- nitronium nitrate (dinitrogen pentoxide) [#194], external pressure of 0.5 GPa: HSE06+D3 calculated band gap 3.00 eV
- cubic SnTiO3 [#221], relaxed from Pmmm: AM05 formation energy -2.28 eV/atom
- lutetium bismuth oxide LuBiO4 [#14]: GGA-PBEsol (remark: doubtful) static dielectric constant 26.6
- In5SnSb2AsTe [#1], biaxially strained by +2% in the (001) plane: r²SCAN energy relative to the unstrained cell 5.599 meV/atom, mean in-plane stress, positive in tension 1.315 GPa
- lithium vanadium telluride LiVTe2 [#194]: GGA-PBEsol volume 20.8 Å³/atom
- manganese zinc fluoride MnZnF4 [#15]: r²SCAN density 4.685 g/cm³, mean distance to the nearest neighbour 2.014 Å, lattice constant a 11.12 Å, lattice constant b 5.300 Å, lattice constant c 5.104 Å, β of the conventional cell 112.3 °
- Ba2SnOS3 [#71]: SevenNet-0+D3(BJ) (machine-learned potential) (remark: without LO-TO splitting) highest zone-center phonon frequency 392 cm-1
- HfNbO4 [Pc]: GGA-PBEsol mean distance from the Nb site to its 7 nearest neighbours 2.099 Å
- zinc indium aluminum oxide Zn4InAlO7 [#194]: GGA-PBEsol mean electron effective mass 0.22 m_e
- bismuth aluminum hydride BiAlH6 [#225]: r²SCAN volume 14.1 Å³/atom
- Cs6O2ClBr [#65]: TASK calculated band gap 3.07 eV
- VPt4Se10 [C2/m]: r²SCAN+rVV10 formation energy -0.50 eV/atom